Relaxed structures from a DFT study of Cr on Si's site at the threading edge (a-type) dislocation in SiC (P63mc)

They can include metastable forms and reference structures, such as a clean host or a free molecule. Learned potentials proposed many of the starting structures, and made any amorphous part.

The defect in the perfect supercell (C240CrSi239, charge -1, net moment 3 μB), relaxed in r2SCAN:
480
Lattice="15.3883 -15.992 0 15.3883 15.992 0 0 0 10.0766" pbc="T T T"
Si 12.305 -10.656 0
Si 18.473 -10.654 0
Si 6.175 0 -0.001
C 13.847 -13.323 1.89
C 16.932 -13.321 1.891
C 12.309 -10.658 1.889
C 15.389 -10.66 1.888
C 18.469 -10.657 1.889
C 7.695 -7.997 1.887
C 10.771 -7.995 1.888
C 13.85 -7.996 1.888
C 16.927 -7.995 1.888
C 20.005 -7.994 1.888
C 6.158 -5.332 1.887
C 9.235 -5.331 1.887
C 12.311 -5.331 1.888
C 15.388 -5.331 1.888
C 18.465 -5.331 1.888
C 21.542 -5.331 1.887
C 24.619 -5.332 1.887
C 4.621 -2.666 1.885
C 7.698 -2.667 1.887
C 10.774 -2.666 1.887
C 13.85 -2.666 1.887
C 16.926 -2.666 1.887
C 20.002 -2.666 1.887
C 23.078 -2.667 1.887
C 26.155 -2.667 1.885
C 3.091 0.001 1.889
C 6.166 -0.002 1.889
C 9.239 -0.001 1.888
C 12.313 0 1.888
C 15.388 0 1.887
C 18.463 0 1.887
C 21.538 -0.001 1.888
C 24.611 -0.002 1.888
C 27.687 0.001 1.889
C 4.621 2.666 1.888
C 7.698 2.665 1.888
C 10.774 2.665 1.887
C 13.85 2.666 1.887
C 16.927 2.666 1.887
C 20.003 2.665 1.887
C 23.08 2.665 1.888
C 26.157 2.665 1.887
C 6.157 5.331 1.888
C 9.234 5.33 1.888
C 12.311 5.331 1.887
C 15.388 5.331 1.887
C 18.466 5.331 1.887
C 21.543 5.33 1.887
C 24.62 5.331 1.888
C 7.694 7.996 1.887
C 10.77 7.995 1.887
C 13.849 7.997 1.887
C 16.927 7.997 1.887
C 20.006 7.995 1.887
C 12.307 10.659 1.887
C 15.388 10.663 1.886
C 18.469 10.66 1.887
C 13.846 13.328 1.887
C 16.931 13.329 1.887
C 15.389 -15.984 1.954
Si 15.39 -14.221 2.523
Si 13.849 -11.553 2.518
Si 16.929 -11.552 2.518
Si 9.233 -8.886 2.518
Si 12.31 -8.886 2.519
Si 15.388 -8.888 2.518
Si 18.467 -8.885 2.52
Si 21.543 -8.885 2.518
Si 7.695 -6.219 2.518
Si 10.772 -6.22 2.519
Si 13.85 -6.221 2.519
Si 16.927 -6.221 2.519
Si 20.005 -6.22 2.519
Si 23.082 -6.219 2.518
Si 6.155 -3.553 2.517
Si 9.234 -3.555 2.518
Si 12.311 -3.555 2.518
Si 15.388 -3.555 2.518
Si 18.465 -3.555 2.518
Si 21.543 -3.554 2.518
Si 24.621 -3.553 2.517
Si 1.534 -0.875 2.511
Si 4.619 -0.887 2.517
Si 7.698 -0.889 2.519
Si 10.774 -0.889 2.519
Si 13.85 -0.889 2.518
Si 16.926 -0.889 2.518
Si 20.003 -0.889 2.519
Si 23.079 -0.889 2.519
Si 26.158 -0.888 2.517
Si 29.245 -0.876 2.508
Si 3.078 1.774 2.518
Si 6.156 1.775 2.518
Si 9.234 1.776 2.518
Si 12.312 1.777 2.518
Si 15.388 1.777 2.518
Si 18.465 1.777 2.518
Si 21.543 1.776 2.518
Si 24.621 1.775 2.518
Si 27.7 1.773 2.517
Si 4.617 4.44 2.518
Si 7.694 4.441 2.518
Si 10.772 4.442 2.518
Si 13.85 4.443 2.518
Si 16.927 4.444 2.518
Si 20.005 4.442 2.518
Si 23.083 4.441 2.518
Si 26.161 4.44 2.518
Si 9.233 7.107 2.518
Si 12.311 7.109 2.518
Si 15.388 7.11 2.518
Si 18.466 7.109 2.518
Si 21.544 7.107 2.518
Si 10.771 9.774 2.518
Si 13.85 9.778 2.517
Si 16.927 9.778 2.517
Si 20.005 9.774 2.518
Si 12.312 12.442 2.515
Si 15.388 12.448 2.514
Si 18.464 12.442 2.515
C 15.389 -14.207 4.426
C 13.848 -11.546 4.412
C 16.929 -11.545 4.412
C 9.233 -8.885 4.413
C 12.31 -8.883 4.414
C 15.388 -8.884 4.414
C 18.466 -8.883 4.414
C 21.543 -8.885 4.413
C 7.696 -6.22 4.413
C 10.773 -6.219 4.413
C 13.85 -6.219 4.413
C 16.927 -6.219 4.413
C 20.004 -6.219 4.413
C 23.08 -6.22 4.413
C 6.16 -3.556 4.412
C 9.236 -3.555 4.413
C 12.312 -3.555 4.413
C 15.388 -3.554 4.413
C 18.464 -3.554 4.413
C 21.54 -3.555 4.413
C 24.617 -3.556 4.412
C 1.546 -0.891 4.421
C 4.625 -0.891 4.41
C 7.7 -0.89 4.413
C 10.775 -0.89 4.413
C 13.851 -0.889 4.413
C 16.926 -0.889 4.413
C 20.001 -0.889 4.413
C 23.077 -0.89 4.413
C 26.152 -0.892 4.41
C 29.23 -0.891 4.42
C 3.08 1.777 4.414
C 6.158 1.776 4.414
C 9.235 1.776 4.413
C 12.312 1.776 4.413
C 15.388 1.777 4.413
C 18.465 1.777 4.413
C 21.542 1.776 4.413
C 24.619 1.776 4.413
C 27.698 1.776 4.413
C 4.617 4.442 4.414
C 7.695 4.441 4.413
C 10.773 4.442 4.413
C 13.85 4.442 4.413
C 16.927 4.442 4.413
C 20.004 4.442 4.413
C 23.082 4.441 4.413
C 26.16 4.441 4.414
C 9.232 7.106 4.413
C 12.31 7.108 4.413
C 15.388 7.108 4.413
C 18.466 7.108 4.413
C 21.544 7.106 4.413
C 10.769 9.771 4.413
C 13.849 9.774 4.412
C 16.927 9.774 4.412
C 20.007 9.771 4.413
C 12.305 12.436 4.409
C 15.388 12.44 4.411
C 18.471 12.436 4.41
Si 13.85 -13.326 5.04
Si 16.927 -13.325 5.04
Si 12.312 -10.663 5.037
Si 15.389 -10.664 5.038
Si 18.465 -10.662 5.038
Si 7.695 -7.997 5.037
Si 10.773 -7.997 5.037
Si 13.85 -7.998 5.037
Si 16.927 -7.998 5.037
Si 20.004 -7.997 5.037
Si 6.157 -5.331 5.036
Si 9.234 -5.332 5.037
Si 12.311 -5.332 5.037
Si 15.388 -5.332 5.037
Si 18.465 -5.332 5.037
Si 21.542 -5.331 5.037
Si 24.62 -5.331 5.036
Si 4.618 -2.666 5.036
Si 7.696 -2.666 5.037
Si 10.773 -2.666 5.037
Si 13.85 -2.666 5.037
Si 16.927 -2.666 5.037
Si 20.003 -2.666 5.037
Si 23.081 -2.666 5.037
Si 26.158 -2.666 5.035
Si 0 0 5.045
Si 3.082 -0.004 5.036
Si 6.158 -0.002 5.037
Si 9.235 -0.001 5.037
Si 12.312 -0.001 5.037
Si 15.388 0 5.037
Si 18.465 0 5.037
Si 21.542 -0.001 5.037
Si 24.619 -0.003 5.037
Si 27.696 -0.005 5.035
Si 4.615 2.662 5.039
Si 7.694 2.663 5.037
Si 10.772 2.665 5.037
Si 13.85 2.666 5.037
Si 16.927 2.666 5.037
Si 20.005 2.665 5.037
Si 23.083 2.663 5.037
Si 26.163 2.661 5.039
Si 6.154 5.329 5.037
Si 9.232 5.33 5.037
Si 12.311 5.332 5.037
Si 15.388 5.333 5.037
Si 18.466 5.332 5.037
Si 21.545 5.33 5.037
Si 24.623 5.328 5.037
Si 7.693 7.995 5.037
Si 10.771 7.997 5.037
Si 13.849 8 5.037
Si 16.927 8 5.037
Si 20.006 7.997 5.037
Si 12.309 10.664 5.036
Si 15.388 10.668 5.037
Si 18.467 10.664 5.036
Si 13.845 13.329 5.035
Si 16.931 13.329 5.035
C 13.845 -13.321 6.922
C 16.932 -13.319 6.922
C 12.308 -10.659 6.926
C 15.388 -10.662 6.927
C 18.469 -10.659 6.926
C 7.695 -7.997 6.926
C 10.771 -7.995 6.926
C 13.85 -7.996 6.926
C 16.927 -7.996 6.926
C 20.005 -7.995 6.926
C 6.158 -5.332 6.925
C 9.235 -5.331 6.925
C 12.312 -5.331 6.926
C 15.388 -5.331 6.926
C 18.465 -5.331 6.926
C 21.542 -5.331 6.925
C 24.618 -5.333 6.925
C 4.622 -2.668 6.924
C 7.698 -2.667 6.925
C 10.774 -2.666 6.926
C 13.85 -2.666 6.926
C 16.926 -2.666 6.926
C 20.002 -2.666 6.925
C 23.078 -2.667 6.925
C 26.154 -2.668 6.923
C 3.092 -0.005 6.917
C 6.164 -0.002 6.925
C 9.239 -0.001 6.925
C 12.313 -0.001 6.925
C 15.388 0 6.926
C 18.463 0 6.925
C 21.538 -0.001 6.925
C 24.613 -0.002 6.924
C 27.685 -0.005 6.917
C 4.62 2.664 6.928
C 7.697 2.664 6.926
C 10.774 2.665 6.926
C 13.85 2.665 6.926
C 16.927 2.665 6.926
C 20.003 2.665 6.926
C 23.08 2.664 6.926
C 26.157 2.664 6.928
C 6.157 5.33 6.926
C 9.234 5.33 6.926
C 12.311 5.331 6.926
C 15.388 5.331 6.925
C 18.466 5.331 6.926
C 21.543 5.33 6.926
C 24.62 5.33 6.926
C 7.694 7.995 6.926
C 10.771 7.994 6.925
C 13.849 7.996 6.925
C 16.927 7.996 6.925
C 20.006 7.995 6.925
C 12.307 10.659 6.924
C 15.388 10.662 6.926
C 18.469 10.659 6.924
C 13.842 13.321 6.917
C 16.934 13.321 6.918
C 0.001 0.004 6.951
Si 12.31 -12.439 7.561
Si 15.389 -12.445 7.56
Si 18.467 -12.438 7.562
Si 10.772 -9.773 7.557
Si 13.85 -9.776 7.558
Si 16.927 -9.776 7.558
Si 20.005 -9.773 7.558
Si 9.233 -7.108 7.557
Si 12.311 -7.109 7.557
Si 15.388 -7.11 7.557
Si 18.466 -7.109 7.557
Si 21.543 -7.108 7.557
Si 4.617 -4.442 7.556
Si 7.695 -4.443 7.556
Si 10.773 -4.443 7.557
Si 13.85 -4.443 7.557
Si 16.927 -4.443 7.557
Si 20.004 -4.443 7.557
Si 23.081 -4.443 7.556
Si 26.159 -4.442 7.556
Si 3.079 -1.776 7.556
Si 6.157 -1.778 7.557
Si 9.235 -1.778 7.557
Si 12.312 -1.778 7.557
Si 15.388 -1.777 7.557
Si 18.465 -1.777 7.557
Si 21.542 -1.778 7.556
Si 24.619 -1.778 7.556
Si 27.697 -1.777 7.556
Si 1.566 0.896 7.567
Si 4.623 0.884 7.564
Si 7.698 0.887 7.558
Si 10.774 0.888 7.557
Si 13.85 0.889 7.557
Si 16.926 0.889 7.557
Si 20.002 0.888 7.557
Si 23.078 0.886 7.557
Si 26.154 0.884 7.564
Si 29.212 0.893 7.566
Si 6.156 3.552 7.558
Si 9.234 3.553 7.557
Si 12.311 3.555 7.557
Si 15.388 3.555 7.556
Si 18.466 3.555 7.556
Si 21.543 3.553 7.557
Si 24.622 3.552 7.558
Si 7.694 6.218 7.557
Si 10.771 6.219 7.557
Si 13.85 6.221 7.556
Si 16.927 6.221 7.556
Si 20.005 6.219 7.557
Si 23.083 6.218 7.557
Si 9.232 8.884 7.556
Si 12.309 8.885 7.557
Si 15.388 8.888 7.557
Si 18.467 8.886 7.557
Si 21.544 8.884 7.556
Si 13.846 11.552 7.561
Si 16.93 11.552 7.56
Si 15.387 14.198 7.56
C 3.088 -1.777 9.448
C 27.686 -1.779 9.447
C 29.1 0.94 9.416
C 1.685 0.951 9.414
C 15.384 14.109 9.415
C 12.296 -12.419 9.454
C 15.389 -12.442 9.454
C 18.483 -12.414 9.454
C 10.766 -9.766 9.452
C 13.849 -9.772 9.452
C 16.928 -9.771 9.452
C 20.012 -9.764 9.452
C 9.232 -7.106 9.451
C 12.311 -7.107 9.452
C 15.388 -7.107 9.452
C 18.466 -7.107 9.452
C 21.545 -7.105 9.451
C 4.621 -4.446 9.451
C 7.697 -4.444 9.451
C 10.774 -4.443 9.451
C 13.85 -4.442 9.451
C 16.926 -4.442 9.451
C 20.003 -4.443 9.451
C 23.079 -4.443 9.451
C 26.155 -4.446 9.451
C 6.164 -1.779 9.451
C 9.238 -1.778 9.451
C 12.313 -1.777 9.451
C 15.388 -1.777 9.451
C 18.463 -1.777 9.451
C 21.538 -1.778 9.451
C 24.612 -1.779 9.451
C 4.659 0.885 9.455
C 7.713 0.888 9.451
C 10.78 0.888 9.451
C 13.852 0.889 9.451
C 16.925 0.889 9.451
C 19.997 0.888 9.451
C 23.064 0.888 9.451
C 26.12 0.884 9.455
C 6.163 3.556 9.452
C 9.237 3.554 9.451
C 12.313 3.554 9.451
C 15.388 3.554 9.451
C 18.464 3.554 9.451
C 21.54 3.554 9.451
C 24.614 3.555 9.452
C 7.697 6.22 9.452
C 10.772 6.217 9.451
C 13.85 6.218 9.451
C 16.927 6.219 9.451
C 20.005 6.217 9.451
C 23.081 6.219 9.451
C 9.232 8.883 9.451
C 12.306 8.877 9.451
C 15.388 8.883 9.451
C 18.47 8.878 9.451
C 21.545 8.883 9.451
C 13.835 11.534 9.454
C 16.939 11.536 9.453
Cr 15.394 -15.968 10.015
Si 13.833 -13.329 10.074
Si 16.948 -13.326 10.074
Si 15.389 -10.669 10.075
Si 7.694 -7.996 10.075
Si 10.77 -7.995 10.075
Si 13.85 -7.999 10.075
Si 16.927 -7.998 10.075
Si 20.007 -7.994 10.075
Si 6.156 -5.331 10.074
Si 9.233 -5.331 10.075
Si 12.311 -5.332 10.075
Si 15.388 -5.332 10.075
Si 18.465 -5.332 10.075
Si 21.544 -5.33 10.075
Si 24.62 -5.331 10.074
Si 4.617 -2.664 10.072
Si 7.697 -2.666 10.075
Si 10.774 -2.666 10.075
Si 13.85 -2.666 10.075
Si 16.926 -2.666 10.075
Si 20.003 -2.666 10.075
Si 23.08 -2.666 10.075
Si 26.158 -2.665 10.072
Si 3.097 0.008 10.073
Si 9.242 0 10.075
Si 12.314 0 10.075
Si 15.388 0 10.075
Si 18.463 0 10.075
Si 21.535 0 10.075
Si 24.603 -0.001 10.075
Si 27.682 0.004 10.073
Si 4.623 2.662 10.073
Si 7.698 2.664 10.075
Si 10.774 2.665 10.075
Si 13.85 2.666 10.075
Si 16.927 2.666 10.075
Si 20.003 2.665 10.075
Si 23.079 2.664 10.075
Si 26.155 2.66 10.073
Si 6.157 5.331 10.075
Si 9.234 5.33 10.075
Si 12.311 5.331 10.075
Si 15.388 5.332 10.075
Si 18.465 5.331 10.075
Si 21.543 5.33 10.075
Si 24.62 5.33 10.075
Si 7.695 7.996 10.075
Si 10.771 7.994 10.075
Si 13.849 7.998 10.074
Si 16.927 7.998 10.074
Si 20.006 7.994 10.075
Si 12.307 10.656 10.075
Si 15.387 10.666 10.073
Si 18.469 10.657 10.075
Si 13.849 13.33 10.07
Si 16.926 13.331 10.07

The defect in the perfect supercell (C240CrSi239, charge -1, net moment 3 μB), relaxed in r2SCAN:
480
Lattice="15.3883 -15.992 0 15.3883 15.992 0 0 0 10.0766" pbc="T T T"
Si 16.928 -13.338 0.017
Si 0.01 0.005 0.017
Si 3.069 0.005 0.018
C 13.848 -13.326 1.886
C 16.927 -13.31 1.907
C 12.311 -10.661 1.887
C 15.386 -10.656 1.884
C 18.469 -10.656 1.884
C 7.695 -7.997 1.887
C 10.772 -7.996 1.887
C 13.849 -7.994 1.887
C 16.927 -7.994 1.886
C 20.006 -7.994 1.887
C 6.157 -5.333 1.887
C 9.234 -5.331 1.887
C 12.311 -5.33 1.887
C 15.388 -5.33 1.887
C 18.466 -5.33 1.887
C 21.544 -5.33 1.887
C 24.621 -5.331 1.887
C 4.62 -2.67 1.885
C 7.696 -2.666 1.887
C 10.773 -2.665 1.887
C 13.85 -2.665 1.887
C 16.927 -2.665 1.887
C 20.005 -2.665 1.887
C 23.082 -2.665 1.887
C 26.159 -2.666 1.887
C 3.093 -0.009 1.908
C 6.161 -0.001 1.885
C 9.236 0 1.887
C 12.312 0 1.887
C 15.389 0 1.887
C 18.466 0 1.887
C 21.542 0 1.887
C 24.619 0 1.887
C 27.693 -0.001 1.884
C 30.762 -0.009 1.908
C 4.618 2.666 1.886
C 7.695 2.665 1.888
C 10.773 2.665 1.887
C 13.85 2.665 1.887
C 16.927 2.665 1.887
C 20.005 2.665 1.887
C 23.082 2.665 1.887
C 26.16 2.665 1.887
C 6.156 5.331 1.887
C 9.233 5.33 1.887
C 12.311 5.33 1.887
C 15.388 5.33 1.887
C 18.466 5.33 1.887
C 21.544 5.33 1.887
C 24.622 5.33 1.887
C 7.694 7.996 1.887
C 10.771 7.995 1.887
C 13.849 7.995 1.887
C 16.927 7.995 1.887
C 20.005 7.995 1.887
C 12.309 10.659 1.887
C 15.388 10.66 1.888
C 18.467 10.66 1.888
C 13.847 13.322 1.884
C 16.927 13.325 1.887
Si 15.39 -14.216 2.525
Si 13.853 -11.553 2.519
Si 16.927 -11.542 2.523
Si 9.234 -8.885 2.518
Si 12.312 -8.886 2.518
Si 15.388 -8.885 2.518
Si 18.467 -8.886 2.518
Si 21.543 -8.886 2.518
Si 7.694 -6.22 2.518
Si 10.772 -6.22 2.518
Si 13.849 -6.219 2.518
Si 16.927 -6.22 2.518
Si 20.005 -6.219 2.518
Si 23.083 -6.22 2.518
Si 6.155 -3.554 2.518
Si 9.232 -3.554 2.518
Si 12.31 -3.554 2.518
Si 15.388 -3.554 2.518
Si 18.466 -3.554 2.518
Si 21.544 -3.554 2.518
Si 24.622 -3.554 2.518
Si 1.539 -0.887 2.525
Si 4.623 -0.893 2.524
Si 7.694 -0.888 2.518
Si 10.772 -0.888 2.518
Si 13.85 -0.888 2.518
Si 16.927 -0.888 2.518
Si 20.005 -0.888 2.518
Si 23.083 -0.888 2.518
Si 26.161 -0.888 2.518
Si 29.231 -0.893 2.523
Si 3.076 1.776 2.525
Si 6.152 1.775 2.519
Si 9.231 1.777 2.518
Si 12.31 1.777 2.518
Si 15.388 1.777 2.518
Si 18.466 1.777 2.518
Si 21.544 1.777 2.518
Si 24.623 1.777 2.518
Si 27.703 1.775 2.519
Si 4.614 4.439 2.519
Si 7.692 4.441 2.518
Si 10.771 4.442 2.518
Si 13.849 4.443 2.518
Si 16.927 4.443 2.518
Si 20.005 4.443 2.518
Si 23.084 4.442 2.518
Si 26.163 4.441 2.518
Si 9.232 7.107 2.518
Si 12.31 7.108 2.518
Si 15.389 7.109 2.518
Si 18.466 7.109 2.518
Si 21.544 7.108 2.518
Si 10.772 9.772 2.518
Si 13.85 9.774 2.518
Si 16.927 9.775 2.518
Si 20.005 9.774 2.518
Si 12.312 12.438 2.518
Si 15.389 12.442 2.519
Si 18.466 12.442 2.519
C 15.385 -14.213 4.411
C 13.85 -11.549 4.414
C 16.927 -11.534 4.402
C 9.234 -8.885 4.413
C 12.311 -8.884 4.413
C 15.387 -8.88 4.412
C 18.467 -8.88 4.412
C 21.543 -8.884 4.413
C 7.696 -6.221 4.413
C 10.773 -6.219 4.413
C 13.849 -6.217 4.412
C 16.927 -6.217 4.412
C 20.005 -6.217 4.412
C 23.082 -6.219 4.412
C 6.159 -3.558 4.412
C 9.236 -3.555 4.412
C 12.312 -3.553 4.412
C 15.389 -3.553 4.412
C 18.466 -3.553 4.412
C 21.543 -3.553 4.412
C 24.619 -3.555 4.412
C 1.539 -0.893 4.412
C 4.63 -0.896 4.403
C 7.7 -0.89 4.412
C 10.775 -0.889 4.412
C 13.851 -0.888 4.412
C 16.927 -0.888 4.412
C 20.004 -0.888 4.412
C 23.08 -0.889 4.412
C 26.155 -0.89 4.412
C 29.224 -0.896 4.402
C 3.081 1.779 4.412
C 6.156 1.775 4.414
C 9.234 1.777 4.413
C 12.312 1.777 4.413
C 15.389 1.777 4.413
C 18.466 1.777 4.413
C 21.543 1.777 4.413
C 24.62 1.777 4.413
C 27.698 1.776 4.414
C 4.616 4.443 4.414
C 7.694 4.442 4.413
C 10.772 4.442 4.413
C 13.85 4.442 4.413
C 16.927 4.442 4.413
C 20.005 4.442 4.413
C 23.083 4.442 4.413
C 26.161 4.442 4.413
C 9.232 7.107 4.413
C 12.31 7.107 4.413
C 15.388 7.107 4.413
C 18.466 7.107 4.413
C 21.544 7.107 4.413
C 10.77 9.771 4.412
C 13.849 9.772 4.413
C 16.927 9.773 4.413
C 20.006 9.772 4.413
C 12.307 12.434 4.412
C 15.387 12.438 4.414
C 18.467 12.438 4.414
Si 13.856 -13.331 5.04
Si 16.927 -13.328 5.043
Si 12.315 -10.663 5.037
Si 15.393 -10.662 5.037
Si 18.462 -10.662 5.037
Si 7.696 -7.997 5.037
Si 10.774 -7.997 5.037
Si 13.85 -7.995 5.036
Si 16.927 -7.996 5.036
Si 20.004 -7.995 5.036
Si 6.157 -5.331 5.037
Si 9.234 -5.331 5.036
Si 12.311 -5.33 5.036
Si 15.389 -5.331 5.036
Si 18.466 -5.331 5.036
Si 21.543 -5.33 5.036
Si 24.621 -5.331 5.036
Si 4.619 -2.662 5.038
Si 7.695 -2.666 5.036
Si 10.772 -2.665 5.036
Si 13.85 -2.665 5.036
Si 16.927 -2.665 5.036
Si 20.005 -2.665 5.036
Si 23.082 -2.665 5.036
Si 26.16 -2.666 5.036
Si 0.001 0.001 5.043
Si 3.076 0 5.044
Si 6.154 -0.004 5.038
Si 9.233 -0.001 5.037
Si 12.311 0 5.036
Si 15.389 0 5.036
Si 18.466 0 5.036
Si 21.543 0 5.036
Si 24.621 -0.001 5.037
Si 27.701 -0.004 5.037
Si 4.61 2.661 5.04
Si 7.691 2.663 5.037
Si 10.77 2.665 5.037
Si 13.849 2.666 5.037
Si 16.927 2.666 5.036
Si 20.005 2.666 5.036
Si 23.084 2.665 5.037
Si 26.164 2.663 5.037
Si 6.151 5.329 5.037
Si 9.23 5.329 5.037
Si 12.31 5.331 5.037
Si 15.388 5.332 5.037
Si 18.466 5.332 5.037
Si 21.545 5.331 5.037
Si 24.624 5.329 5.037
Si 7.693 7.995 5.036
Si 10.77 7.995 5.037
Si 13.849 7.997 5.037
Si 16.927 7.998 5.037
Si 20.005 7.997 5.037
Si 12.309 10.661 5.037
Si 15.388 10.665 5.037
Si 18.467 10.665 5.037
Si 13.847 13.33 5.037
Si 16.927 13.334 5.04
C 13.848 -13.326 6.928
C 16.927 -13.238 6.882
C 12.309 -10.66 6.926
C 15.381 -10.646 6.926
C 18.474 -10.646 6.926
C 7.695 -7.998 6.925
C 10.772 -7.996 6.925
C 13.847 -7.99 6.925
C 16.927 -7.992 6.925
C 20.008 -7.99 6.925
C 6.159 -5.337 6.925
C 9.234 -5.332 6.925
C 12.31 -5.329 6.925
C 15.388 -5.329 6.925
C 18.466 -5.329 6.925
C 21.544 -5.329 6.925
C 24.62 -5.332 6.925
C 4.626 -2.68 6.927
C 7.698 -2.667 6.925
C 10.774 -2.665 6.925
C 13.85 -2.664 6.925
C 16.927 -2.664 6.925
C 20.004 -2.664 6.925
C 23.081 -2.665 6.925
C 26.156 -2.668 6.925
C 3.156 -0.045 6.885
C 6.174 -0.001 6.927
C 9.24 0 6.925
C 12.314 0 6.925
C 15.389 0 6.925
C 18.465 0 6.925
C 21.541 0 6.925
C 24.614 0 6.925
C 27.681 -0.001 6.926
C 30.698 -0.045 6.883
C 4.618 2.666 6.928
C 7.697 2.666 6.926
C 10.773 2.665 6.926
C 13.85 2.665 6.925
C 16.927 2.665 6.925
C 20.004 2.665 6.925
C 23.081 2.665 6.925
C 26.158 2.666 6.926
C 6.157 5.332 6.926
C 9.234 5.33 6.925
C 12.311 5.33 6.925
C 15.389 5.33 6.925
C 18.466 5.33 6.925
C 21.544 5.33 6.925
C 24.621 5.33 6.925
C 7.695 7.996 6.925
C 10.771 7.994 6.925
C 13.849 7.994 6.926
C 16.927 7.995 6.926
C 20.005 7.994 6.926
C 12.307 10.655 6.925
C 15.388 10.658 6.926
C 18.466 10.658 6.926
C 13.84 13.311 6.926
C 16.927 13.325 6.929
Si 12.315 -12.441 7.556
Si 15.396 -12.433 7.554
Si 18.458 -12.434 7.554
Si 10.773 -9.774 7.556
Si 13.848 -9.769 7.556
Si 16.927 -9.773 7.555
Si 20.006 -9.769 7.556
Si 9.234 -7.108 7.556
Si 12.31 -7.106 7.556
Si 15.388 -7.108 7.556
Si 18.466 -7.107 7.556
Si 21.544 -7.106 7.556
Si 4.62 -4.446 7.556
Si 7.695 -4.443 7.556
Si 10.772 -4.442 7.556
Si 13.85 -4.442 7.556
Si 16.927 -4.442 7.556
Si 20.005 -4.442 7.556
Si 23.083 -4.442 7.556
Si 26.16 -4.443 7.556
Si 3.087 -1.773 7.556
Si 6.155 -1.777 7.556
Si 9.233 -1.777 7.556
Si 12.311 -1.777 7.556
Si 15.389 -1.777 7.556
Si 18.466 -1.777 7.556
Si 21.544 -1.777 7.556
Si 24.621 -1.777 7.556
Si 27.699 -1.777 7.556
Cr 1.538 0.888 7.571
Si 4.618 0.879 7.556
Si 7.699 0.888 7.556
Si 10.774 0.888 7.556
Si 13.85 0.889 7.556
Si 16.927 0.889 7.556
Si 20.004 0.889 7.556
Si 23.081 0.888 7.556
Si 26.156 0.888 7.556
Si 29.236 0.879 7.555
Si 6.151 3.551 7.557
Si 9.231 3.553 7.556
Si 12.31 3.554 7.556
Si 15.388 3.554 7.556
Si 18.466 3.554 7.556
Si 21.544 3.554 7.556
Si 24.623 3.553 7.556
Si 7.693 6.218 7.556
Si 10.771 6.218 7.556
Si 13.849 6.219 7.556
Si 16.927 6.22 7.556
Si 20.005 6.219 7.556
Si 23.084 6.218 7.556
Si 9.232 8.884 7.556
Si 12.309 8.883 7.556
Si 15.389 8.886 7.556
Si 18.466 8.886 7.556
Si 21.545 8.883 7.556
Si 13.847 11.546 7.556
Si 16.927 11.554 7.557
Si 15.38 14.219 7.555
C 12.31 -12.438 9.451
C 15.389 -12.437 9.454
C 18.466 -12.437 9.454
C 10.771 -9.773 9.451
C 13.847 -9.77 9.45
C 16.927 -9.771 9.451
C 20.007 -9.77 9.45
C 9.233 -7.108 9.451
C 12.31 -7.106 9.451
C 15.388 -7.106 9.451
C 18.466 -7.106 9.451
C 21.545 -7.106 9.451
C 4.618 -4.446 9.451
C 7.695 -4.443 9.451
C 10.772 -4.442 9.451
C 13.85 -4.442 9.451
C 16.927 -4.441 9.451
C 20.005 -4.441 9.451
C 23.083 -4.442 9.451
C 26.16 -4.443 9.451
C 3.08 -1.778 9.454
C 6.157 -1.778 9.451
C 9.234 -1.777 9.451
C 12.311 -1.777 9.451
C 15.389 -1.776 9.451
C 18.466 -1.776 9.451
C 21.543 -1.777 9.451
C 24.62 -1.777 9.451
C 27.698 -1.778 9.451
C 4.618 0.887 9.454
C 7.698 0.889 9.451
C 10.774 0.889 9.451
C 13.851 0.889 9.451
C 16.927 0.889 9.451
C 20.004 0.889 9.451
C 23.081 0.889 9.451
C 26.157 0.889 9.451
C 29.237 0.887 9.454
C 6.157 3.554 9.452
C 9.234 3.554 9.451
C 12.312 3.554 9.451
C 15.389 3.554 9.451
C 18.466 3.554 9.451
C 21.543 3.554 9.451
C 24.62 3.554 9.451
C 7.695 6.219 9.451
C 10.772 6.218 9.451
C 13.85 6.218 9.451
C 16.927 6.218 9.451
C 20.005 6.218 9.451
C 23.082 6.218 9.451
C 9.233 8.884 9.451
C 12.31 8.882 9.451
C 15.388 8.883 9.451
C 18.466 8.883 9.451
C 21.544 8.882 9.451
C 13.848 11.546 9.451
C 16.927 11.548 9.452
C 15.387 14.214 9.454
C 1.54 0.887 9.591
Si 13.855 -13.33 10.073
Si 12.312 -10.663 10.075
Si 15.388 -10.665 10.073
Si 18.466 -10.665 10.073
Si 7.694 -7.997 10.075
Si 10.772 -7.997 10.075
Si 13.849 -7.997 10.074
Si 16.927 -7.999 10.074
Si 20.005 -7.997 10.074
Si 6.154 -5.331 10.075
Si 9.232 -5.331 10.074
Si 12.31 -5.331 10.074
Si 15.388 -5.332 10.074
Si 18.466 -5.332 10.074
Si 21.545 -5.331 10.074
Si 24.622 -5.331 10.074
Si 4.613 -2.664 10.074
Si 7.692 -2.664 10.074
Si 10.771 -2.665 10.074
Si 13.849 -2.666 10.074
Si 16.927 -2.666 10.074
Si 20.005 -2.665 10.074
Si 23.084 -2.665 10.074
Si 26.163 -2.664 10.074
Si 6.152 0.002 10.074
Si 9.232 0.001 10.075
Si 12.311 0 10.075
Si 15.388 0 10.075
Si 18.466 0 10.075
Si 21.544 0 10.075
Si 24.622 0.001 10.075
Si 27.703 0.002 10.073
Si 4.612 2.662 10.073
Si 7.692 2.665 10.075
Si 10.771 2.665 10.075
Si 13.849 2.666 10.075
Si 16.927 2.666 10.075
Si 20.005 2.666 10.075
Si 23.084 2.665 10.075
Si 26.163 2.665 10.075
Si 6.154 5.329 10.075
Si 9.232 5.33 10.075
Si 12.31 5.331 10.075
Si 15.388 5.331 10.075
Si 18.466 5.331 10.075
Si 21.544 5.331 10.075
Si 24.622 5.33 10.075
Si 7.694 7.995 10.075
Si 10.772 7.995 10.075
Si 13.85 7.997 10.075
Si 16.927 7.997 10.075
Si 20.005 7.997 10.075
Si 12.312 10.661 10.075
Si 15.389 10.663 10.075
Si 18.465 10.663 10.075
Si 13.853 13.328 10.073
Si 16.927 13.332 10.074
